r2SCAN+rVV10 gives a freestanding (100)-oriented Hf₀.₅Zr₀.₅O₂ thin film 6 cation layers thick, cut from the ferroelectric orthorhombic Pca2_1 phase (P ∥ c, alt. Hf/Zr planes, O swapped for 2 Cl on both sides, 1× per side per 26 Å²) (remark: not checked against measurements) an average metal–oxygen bond distance for O bonded to 4 cations at the negatively poled surface of 2.20 Å and a mean atoms-in-molecules (AIM) charge per O atom bonded to 4 cations at the negative (P−) polar face of -1.35 e.